Calculated properties

PdBi2 in Fm-3m, no. 225, neutral vacancy on the palladium sublattice (V_Pd), 24-site supercell | optB88-vdW | N(E) within ~0.4 eV of EF: 0.462 states/eV per atom
CoY2MgC in P4/mmm, no. 123 | HSE06 | N(E) within ~0.4 eV of EF: 0.435 states/eV per atom
SrCaN4 in C2, Ba substituting for Sr, 1 in 4 | r2SCAN | N(E) within ~0.4 eV of EF: 0.455 states/eV per atom
Ca4Pt4SiGe3 in R3 | PBEsol | N(E) within ~0.4 eV of EF: 0.309 states/eV per atom | modulus of rigidity (Hill average): 11.47 GPa | VRH Young's modulus: 32.89 GPa | maximum zone-centre vibrational frequency of the computational cell: 420.2 cm^-1 | ΔE_mix vs. P213 CaPtSi and P213 CaPtGe: -2.645 meV atom⁻¹ | Poisson's ratio (Voigt–Reuss–Hill average): 0.433
RhNi3Mo4Ti8 in Pm-3m, no. 221 | MS-PBEl | N(E) within ~0.4 eV of EF: 0.562 states/eV per atom
IrGe4 in P3_121, no. 152, silver-on-iridium substitution (Ag_Ir), 1 out of 6 | r²SCAN+rVV10 | N(E) within ~0.4 eV of EF: 0.214 states/eV per atom
Ir3Cr in Pm-3m, no. 221, arsenic-on-chromium substitution (As_Cr), 1 out of 8 | r2SCAN | N(E) within ~0.4 eV of EF: 0.684 states/eV per atom | spin polarization ratio near the Fermi energy: 34.19 % | total spin moment ms of the cell: 9.374 μ_B | max. atomic spin moment ms: 2.532 μ_B
IrNi6Ag5 in Immm | optPBE-vdW | N(E) within ~0.4 eV of EF: 1.287 states/eV per atom | spin polarization ratio near the Fermi energy: -20.27 % | max. atomic spin moment ms: 0.377 μ_B
CaAuBi in Cmc21, Cd substituting for Au, 1 in 8 | r2SCAN | N(E) within ~0.4 eV of EF: 0.306 states/eV per atom
ordered Ga0.5Al1.5NAs in P1, no. 1 | rMS-RPBEl | N(E) within ~0.4 eV of EF: 0.056 states/eV per atom
La2PTe in R-3m, neutral P vacancy, 28-atom cell | PBEsol | N(E) within ~0.4 eV of EF: 0.502 states/eV per atom
Zn4AuZr in P6/mmm, no. 191, hafnium-on-zirconium substitution (Hf_Zr), 1 out of 6 | BEEF-vdW | N(E) within ~0.4 eV of EF: 0.405 states/eV per atom